Computed values

formula  space group  system  method  remark  result
formation of [WO2(C6H5O7)(OH)]²⁻ from [WO4]²⁻ and C6H8O7 in aqueous solution with release of H2O  -  ligand, in any protonation state: citrate  r2SCAN-D4/SMD//B3LYP-D4 with 12 explicit outer waters  not checked against measurements, and ωB97M-V/SMD's mean absolute error on binding constants is 1.8 log units  log K at 25 °C 7.6
substitutional Pt at the Ta site 1.2 Å below the Si-terminated TaSi2(10-12) surface  -  -  r2SCAN+rVV10 on rescaled rev-vdW-DF2 geometries  the same calculation in rev-vdW-DF2 missed its lab check on pure metals  ΔE_sub (Pt from Pt(s), Ta to Ta(s)) 0.30 eV; segregation energy relative to the equivalent site 4.2 Å below the surface (negative if this site is favored) -1.53 eV
Al(CH3O)(CH3)2 adsorbed on Al-terminated Al3Ta(110)  -  -  detailed balance with unit sticking on rev-vdW-DF2  this method missed its lab check on binding energies  log₁₀ of the desorption rate coefficient in s⁻¹ at 200 °C -1.7; log₁₀ of the desorption rate coefficient in s⁻¹ at 300 °C 1.9; log₁₀ of the desorption rate coefficient in s⁻¹ at 400 °C 4.3
bare W(110) surface  -  (tert-butylimido)tris(dimethylamido)tantalum adsorbed on a full inhibitor layer of (dimethylamino)trimethylsilane (bound by SiMe3(NMe2) → SiC5H14N* + ½ H2; 2.0 per nm²), 1.48 nm² surface unit cell  r2SCAN+rVV10  -  shortest H···H distance between the molecule and an inhibitor 2.17 angstrom; height of the precursor Ta atom above the topmost heavy atom of the undisturbed layer 2.8 angstrom; net molecular charge in the adsorbed state (Bader partitioning) 0.00 e
dangling bond on a silicon atom with two Si and one O nearest neighbors, in the vicinity of the SiO2/Si(001) interface  -  1.2 Å into the Si from interface 1, total charge 0, reaction: Si-H → bare Si + H in a nearby bond  r2SCAN + transition-state theory with a kT/h prefactor  one path at one site in one model; the same calculation in HSE06 missed its lab check  log10 of the ZPE-corrected forward rate constant in s⁻¹ at 125 °C -22.4; log10 of the ZPE-corrected forward rate constant in s⁻¹ at 400 °C -7.8; log10 of the ZPE-corrected reverse rate constant in s⁻¹ at 125 °C 6.9; log10 of the ZPE-corrected reverse rate constant in s⁻¹ at 400 °C 9.6
4H-SiC  P63mc  interstitial Ni, 4H polytype, charge +2, spin 1, about C3v symmetry, nucleus: C with 4 Si at 1.88 to 1.90 Å, 5.0 Å from the atom with the most spin, mean of 6 alike  r2SCAN on HSE06 geometries  -  integrated spin magnetization in the atom's Voronoi volume 0.005 electrons
interstitial H near the Si4O5N2/Si(001) interface  -  interface 2, 0.4 Å deep in Si, 1 bonded Si neighbours when charged +1, 1 when charged -1  TASK  one site in one model; shallow levels aren't counted  stable defect charge at EF − EV = 0, with EV that of Si 1 e; stable charge state at the Si CBM -1 e
*Al(CH3)Cl → *Al(CH3) + *Cl on the Al/Co-terminated CoAl(110) facet  -  -  rev-vdW-DF2  this method missed its lab check  reaction barrier measured from the adsorbed reactant 0.09 eV
SiO2 (amorphous, 4.1 surface OH per nm²)  -  C atom (in a molecule with no bond to the surface; bonded to 3 H and C; C-C 1.50 Å; one of 2 alike) of intact adsorbed (2,4-dimethylpentadienyl)(ethylcyclopentadienyl)ruthenium, at a coverage of 0.69/nm²  r2SCAN ΔSCF on r2SCAN+rVV10 geometries  its lab check passed, but had no case like this; one small patch, and a learned potential made the glass; the surface is metastable, as it has a lower form  C 1s core-level binding energy (CLBE, from the surface's pre-adsorption vacuum level, aligned to one measured peak) 290.35 eV
Ga vacancy with added H near the interface of amorphous SiO2 on amorphous InGaZnO4 (model 2)  -  at a depth of 2.4 Å in amorphous InGaZnO4 from interface 1  DFT (r2SCAN)  one site in one model; includes a wider rearrangement of the stack; the defect moves or rebonds away from this site; not checked against measurements  passivation reaction energy referenced to H2 molecules, with the Fermi level at mid-gap of amorphous InGaZnO4 (negative = exothermic) -1.95 eV
the aqueous oxidation of the Si-H bond of SiH2(GeH3)-H (a cluster model of SiGe) by HO2⁻  -  3 further explicit waters, etchant at 1 mol/L, multistep oxidation  LC-ωPBE-D3(BJ)/SMD//B3LYP-D4  this method missed its lab check; the change with temperature is unreliable  base-10 logarithm of the per-bond Eyring rate in s⁻¹ at 80 °C and an etchant concentration of 1 mol L⁻¹ -4.2
aqueous-phase [Pt(NH3)4]2+  -  S = 0 state in square-planar geometry  B3LYP-D4/C-PCM with no outer waters  -  highest harmonic vibrational frequency 3534 cm^-1
gaseous SMe  -  name: methanethiyl radical  binary-encounter-Bethe (BEB) theory on Hartree-Fock orbitals with an ωB97M-V threshold  -  maximum total electron ionization cross section σ_max 6.60 Å²
gaseous InH2(SMe)  -  name: dihydrido(methanethiolato)indium  binary-encounter-Bethe (BEB) theory on Hartree-Fock orbitals with an ωB97M-V threshold  not checked against measurements  electron-impact ionization rate constant (Maxwellian EEDF, Te = 2 eV) 5.1e-16 m³/s; electron-impact ionization rate constant (Maxwellian EEDF, Te = 3 eV) 3.6e-15 m³/s; electron-impact ionization rate constant (Maxwellian EEDF, Te = 5 eV) 2e-14 m³/s; electron-impact ionization rate constant (Maxwellian EEDF, Te = 10 eV) 9.2e-14 m³/s
gaseous In(NMe2)2  -  name: bis(dimethylamido)indium  binary-encounter-Bethe (BEB) theory on Hartree-Fock orbitals with an ωB97M-V threshold  not checked against measurements; its ionization threshold is unsure  total electron-impact ionization cross section at 50 eV 18.7 Å²; total electron-impact ionization cross section at 70 eV 19.9 Å²; total electron-impact ionization cross section at 100 eV 19.5 Å²; total electron-impact ionization cross section at 200 eV 15.7 Å²; total electron-impact ionization cross section at 500 eV 9.38 Å²; total electron-impact ionization cross section at 1000 eV 5.74 Å²
amorphous InGaZnO4  -  Ga atom (bonded to 4 O; 3.91 Å from the defect) at an O vacancy (charge 0; the missing O was bonded to 3 In and 1 Ga; nearest metals In at 1.7 Å, In at 2.2 Å, Ga at 2.2 Å, In at 2.3 Å and Ga at 3.5 Å)  HSE06 on r2SCAN geometries  such values missed their lab check; a learned potential made the glass; it may ionize in a larger cell  nuclear quadrupole coupling constant C_Q of ⁷¹Ga 20.2 MHz
the reaction cyclo[CCCHCHCHCH]* → cyclo[CCCCHCHCH]* + H* on Mo(321)  -  -  optB88-vdW//rev-vdW-DF2  the same calculation in rev-vdW-DF2 missed its lab check  reaction barrier measured from the adsorbed reactant 0.99 eV
the reaction Ni(acac)2* → Ni(acac)* + acac* on Al/Ni-terminated NiAl(110) precovered with 2.4 CH3 per nm²  -  1.64 nm² cell, acac: acetylacetonate  harmonic transition-state theory on optB88-vdW//rev-vdW-DF2  the same calculation in rev-vdW-DF2 missed its lab check on clean surfaces' barriers; any barrier to entering the layer is left out; only an estimate, as no saddle converged; may be too fast, as any rise to the separated fragments isn't counted  log10 of the reactive uptake coefficient at 300 °C, excluding site blocking by the layer 0.0
solid W(C5H12N2S)(CO)5 (C5H12N2S has SMILES CN(C)C(=S)N(C)C)  -  molecular crystal, space group P21/c, 4 formula units per primitive cell  r2SCAN+rVV10//rev-vdW-DF2  the same calculation in rev-vdW-DF2 missed its lab check on differences between like compounds  E_sub (no ZPE or thermal corrections) 144.2 kJ/mol; ΔH_sub(298 K) 138.7 kJ/mol
CH3C* + O* → CH2C* + OH* step on the (111) surface of Rh  -  -  harmonic transition-state theory on r2SCAN+rVV10//rev-vdW-DF2  the same calculation in rev-vdW-DF2 missed its lab check on barriers; the slab's lower magnetic state isn't used  log10 of the forward rate constant in s⁻¹ at 200 °C, per site at unit coverages -2.0; log10 of the forward rate constant in s⁻¹ at 300 °C, per site at unit coverages 0.5; log10 of the forward rate constant in s⁻¹ at 400 °C, per site at unit coverages 2.4; lg(k_rev/s⁻¹) at 300 °C, site-normalised, unit coverages 4.3
pristine Cu2O(111)  -  ordered monolayer of the thiol C2H6S (R-SH → RS* + H*, R = ethyl, H* on a surface anion), 4.84 × 10¹⁴ molecules/cm², 3 per cell  rev-vdW-DF2  not checked against measurements; a non-stoichiometric surface may be more stable; the molecules pull a cation off the surface, and may etch it  average reaction energy per adsorbate (uncoated surface and gas as reference, negative = favourable) -1.81 eV; monolayer formation energy per unit area from the uncoated surface and the gas (negative if favourable) -8.7 eV/nm²
L21 AlNbRu2  -  -  r2SCAN + Boltzmann transport with electron-phonon scattering  this method missed its lab check; its Fermi surface is small, so slight doping could change this greatly; it has a gap, or nearly one, in some functional, so may be no metal  phonon contribution to the electrical resistivity at 295 K 48.9 μΩ-cm; electron mean free path λ at 295 K, from the ρλ product and the phonon-limited resistivity 45.5 nm
gas-phase dissociative ionization e⁻ + InEtCl2 → InEtCl⁺ + Cl + 2 e⁻  -  -  CCSD(T)//ωB97X-D3(BJ)  not checked against measurements  thermodynamic threshold energy at 0 K 10.75 eV
Pca2_1 ZrO2 (001) slab in vacuum (6 cation layers)  -  P along c, 1 F⁻ adsorbed on the P+ surface and 1 F substituting for O on the P− surface per 27 Å²  r2SCAN+rVV10  not checked against measurements  ⟨q_Bader⟩ of cations in cation layer 1 (numbered from the surface that P points to) 2.65 e; ⟨q_Bader⟩ of cations in cation layer 2 (numbered from the surface that P points to) 2.68 e; ⟨q_Bader⟩ of cations in cation layer 3 (numbered from the surface that P points to) 2.68 e; ⟨q_Bader⟩ of cations in cation layer 4 (numbered from the surface that P points to) 2.68 e; ⟨q_Bader⟩ of cations in cation layer 5 (numbered from the surface that P points to) 2.68 e; ⟨q_Bader⟩ of cations in cation layer 6 (numbered from the surface that P points to) 2.65 e
β-Si3N4(0001) surface with OH and NH densities of 6.0 and 6.0 nm⁻², respectively  -  MoF6 adsorbed, 1.50 nm² surface unit cell  transition-state theory on HSE06-D3(BJ)//r2SCAN+rVV10  not checked against measurements; includes a surface proton's move; the slab has a lower form  Arrhenius Ea for molecular desorption at 250 °C 0.47 eV; log10(k_des/s⁻¹) for molecular desorption at 150 °C 11.4; log10(k_des/s⁻¹) for molecular desorption at 250 °C 12.5
PtAl2  Fm-3m  Pt-Al divacancy  RPBE + transition-state theory with r2SCAN vibrations  the same calculation in r2SCAN missed its lab check on diffusion in compounds  log₁₀ of the defect's own diffusivity (cm²/s, not multiplied by defect concentration) at 300 °C -12.2
gas-phase dissociation SiHEt⁺ → SiEt⁺ + H  -  -  ωB97M-V//ωB97X-D3(BJ)  not checked against measurements  fragmentation energy at 0 K 1.77 eV
Pt3Ge  I4/mcm  r2SCAN structure  LAK + Boltzmann transport with a constant relaxation time  the same calculation in r2SCAN missed its lab check on Hall coefficients for a constant mean free path; the lattice has imaginary phonons at 295 K in one or more functionals  ordinary Hall coefficient R0 at 295 K in a weak field parallel to a (negative for electron-like carriers) 3.80 ×10⁻¹⁰ m³/C; low-field ordinary Hall coefficient RH at 295 K for B ∥ c -40.8 ×10⁻¹⁰ m³/C; directionally averaged low-field Hall coefficient R0 at T = 295 K -11.1 ×10⁻¹⁰ m³/C
Al  Fm-3m  Nb migration by the vacancy mechanism, path: the lowest for long-range travel, on Al's site, paired with a vacancy of Al  DFT (r2SCAN)  the same calculation in PBEsol missed its lab check  migration volume (positive if pressure raises the barrier) -0.6 Å³; strain derivative of the migration barrier for biaxial strain in the (111) plane (tensile positive), minimum over orientations -10 meV/%; strain derivative of the migration barrier for biaxial strain in the (111) plane (tensile positive), maximum over orientations 18 meV/%; lowest (signed) strain coefficient of the migration energy among orientations, under uniaxial tension along [100] -88 meV/%; max. dE_m/dε over orientations (uniaxial stress ∥ [100], tensile ε > 0) 46 meV/%
Br atom elimination from SiHClBr2 upon gas-phase electron capture to leave the SiHClBr⁻ anion  -  -  PBE0-D3(BJ)//ωB97X-D3(BJ)  not checked against measurements  thermodynamic threshold energy at 0 K 1.51 eV
monoclinic hafnium oxide  P21/c  v_Hf, charge -3, spin 1/2, about C1 symmetry, nucleus: O with 2 Hf at 1.91 to 1.95 Å, 2.85 Å from the atom with the most spin  r2SCAN on HSE06 geometries  this charge is never the stable one; in a test radical the isotropic part was over 25% off the all-electron value  ¹⁷O Fermi contact term -4.83 MHz; oxygen-17 anisotropic hyperfine constant b, defined by A∥ = a + 2b -3.48 MHz
germanium (Ge)  Fd-3m  F_i at the 30° Shockley partial, Burgers vector 1/6⟨112⟩, line along ⟨110⟩, glide plane (111), core structure: glide set, with its core atoms paired along the line, one defect per 16.1 Å of line  DFT (r2SCAN)  this method missed its lab check in Si  dislocation binding energy for a Fermi level 0.09 eV above the valence band maximum, positive if attractive 0.76 eV; dislocation binding energy for a Fermi level 0.23 eV above the valence band maximum, positive if attractive 0.76 eV